First-principles data

According to MACE-MPA-0 (machine-learned potential), CoB (Pnma) (+3% shear strain between [001] and [010]) (remark: without LO-TO splitting) has a top optical phonon of 671 cm-1. According to LDA, ordered GeS0.2Se0.4Te0.4 (Cm) (remark: doubtful: it relaxed to a cell whose proportions differ from the given one's by over 8%) has an energy of formation of -0.20 eV/atom. At the PBEsol+SOC level, Heusler ZrPd2Al (Fm-3m) (biaxial ε∥ = +1%, (001) plane) shows a density of states within about 0.2 eV of the Fermi level of 0.689 states/eV per atom and a mean Fermi velocity of 3.889 10⁵ m/s. According to optB88-vdW, Ga4P3As (R-3m) has a density of states within about 0.2 eV of the Fermi level of 0.474 states/eV per atom. According to BLYP, La2Ru2Zn (Immm) (remark: doubtful: it includes the strain energy of another functional's geometry) has an energy of formation of -0.39 eV/atom. According to PET-OMat-S (machine-learned potential), MgTlAsCl6 (P312) has an energy of formation of -1.34 eV/atom. At the BEEF-vdW level, WIr2Ga (P4/mmm) shows a volume of 14.8 Å³/atom. At the r²SCAN+rVV10 level, GeHgSeTe (P-6m2) (remark: without LO-TO splitting) shows a top optical phonon of 168 cm-1. At the BLYP level, Hf3ZrSn2C2 (P3m1) shows a volume of 18.4 Å³/atom. At the r²SCAN level, MgHgZn3S5 (R3m) shows a mean electron mass of 0.20 m_e. According to PBEsol, lithium hexafluoroplumbate (Li2PbF6) (P-31m) has a shear modulus (Hill average) of 32.75 GPa, a Young's modulus (Hill average) of 82.42 GPa, an elastic constant C11 of 90.92 GPa, an elastic constant C12 of 31.10 GPa and an elastic constant C13 of 42.66 GPa. According to LDA, ordered Sn2Se1.5S1.5 (P2/m) has an energy of formation of -0.45 eV/atom. At the PBEsol level, VMo (Imma) shows a bulk modulus of 240 GPa. At the LDA level, Pb3S2BrCl (Cm) shows a mean electron mass of 0.30 m_e. According to PBEsol, ordered Ga0.875Al0.125As0.875Sb0.125 (R3m) has a volume of 23.4 Å³/atom. At the r²SCAN level, ordered ScTlS0.5Se1.5 (P3m1) shows a theoretical smallest direct gap of 1.600 eV. At the PBEsol level, V4ZnGeC2 (P-6m2) shows a volume of 11.6 Å³/atom. At the r²SCAN level, CsPb2F5 (I4/mmm) (under uniaxial strain of -1.6% in the [100] direction) (remark: without LO-TO splitting) shows a top optical phonon of 299 cm-1. According to PET-OMat-S (machine-learned potential), ordered SnS1.75Se0.25 (R3m) (remark: without LO-TO splitting) has a top optical phonon of 301 cm-1. According to PET-OMAD-S (machine-learned potential), TaVCSi (P-3m1) has a volume of 12.3 Å³/atom. According to r²SCAN, Mg2In2O5 (R3m) (remark: without LO-TO splitting) has a top optical phonon of 685 cm-1. According to HSE06, SrGa3Si (I4mm) has a theoretical band gap of 0.00 eV. According to r²SCAN, ordered In1.5Al0.5P (Ibam) (fixed Na3AlP2 cell) has a theoretical band gap of 0.00 eV. According to LDA, MgYSn2 (P4/mmm) has a volume of 23.2 Å³/atom. At the PET-OMat-S (machine-learned potential) level, MgCdSnSe2S (Cm) shows a bulk modulus of 57 GPa. According to PBEsol, Cu2ZnGeTe4 (I-4) (biaxial ε∥ = -0.5%, (001) plane) has a lowest optical phonon at the zone centre (negative if imaginary) of 52.86 cm⁻¹. At the HSE06 level, PbSc2RuO6 (R3) (biaxial ε∥ = -1%, (0001) plane) (remark: doubtful) shows a theoretical band gap of 1.42 eV. At the vdW-DF3-opt1 level, CuHg2InSe4 (Cm) shows a lowest optical phonon at the zone centre (negative if imaginary) of 16.58 cm⁻¹. According to r²SCAN, ordered In0.5Al0.5Se (C2/c) has a lowest optical phonon at the zone centre (negative if imaginary) of 23.49 cm⁻¹. At the PBEsol level, ordered Sc0.5In0.5N (R3m) (biaxial ε∥ = -0.5%, (0001) plane) shows a lowest optical phonon at the zone centre (negative if imaginary) of 104.1 cm⁻¹, a mean lattice thermal conductivity at 300 K of 60.94 W/(m K), a lattice thermal conductivity across the c axis at 300 K of 72.95 W/(m K), a lattice thermal conductivity along the c axis at 300 K of 36.92 W/(m K) and a mean lattice thermal conductivity at 300 K with a single isotope of each element of 61.24 W/(m K). According to PBEsol, cadmium orthostannate (Cd2SnO4) (Pbam) has a lowest optical phonon at the zone centre (negative if imaginary) of 73.86 cm⁻¹, a mean lattice thermal conductivity at 300 K of 6.071 W/(m K) and a mean lattice thermal conductivity at 300 K with a single isotope of each element of 6.127 W/(m K). According to PBEsol, CsAgLi2Sn2S4 (Cm) has a static permittivity of 11.3.